First-principles data

Ta3NbV2N6 in P321 / PET-OMAD-S (machine-learned potential) / formation energy: -1.24 eV atom⁻¹
CdZnNF in P3m1 / GGA-PBEsol / formation energy: -0.59 eV atom⁻¹
ordered Sn0.5Ge0.5 in R-3m / GGA-PBE / formation energy: 0.02 eV atom⁻¹
In2GaAlS6 in Cm / PET-MAD-S 1.6 (machine-learned potential) / formation energy: -0.86 eV atom⁻¹
novgorodovaite (CaCH2O3Cl) / GGA-PBEsol / formation energy: -1.75 eV atom⁻¹
ordered Sn0.125Si0.375Ge0.5 in P-43m / PET-MAD-S 1.6 (machine-learned potential) / formation energy: 0.05 eV atom⁻¹
WMoSeTe3 in P3m1 / DFT-LDA (remark: doubtful: it includes the strain energy of another functional's geometry) / formation energy: -0.27 eV atom⁻¹
ZnSiCS in R3m / GGA-PBEsol / formation energy: -0.19 eV atom⁻¹
PtPd3Si4 in Cmc21 / GGA-PBE (remark: doubtful: it includes the strain energy of another functional's geometry) / formation energy: -0.57 eV atom⁻¹
InGaSe2 in R3m / DFT-LDA / formation energy: -0.50 eV atom⁻¹
ScGeSbTe3Se in Pm / rev-vdW-DF2 / formation energy: -0.56 eV atom⁻¹
alpha-stannous oxide in P4/nmm / MACE-MPA-0 (machine-learned potential) (remark: doubtful: it includes the strain energy of another functional's geometry) / formation energy: -1.41 eV atom⁻¹ [measured: formation enthalpy -280.7 kJ/mol (298 K)]
Al6As2PSb3 in Pmm2 / GGA-PBE / formation energy: -0.32 eV atom⁻¹
Mn2Fe3Ni7 in Fmmm / r2SCAN meta-GGA / formation energy: -0.12 eV atom⁻¹
La3ScO6 in R3 / GGA-PBE / formation energy: -3.38 eV atom⁻¹
Ca2F3Cl in R3m / PET-MAD-S 1.6 (machine-learned potential) / formation energy: -3.85 eV atom⁻¹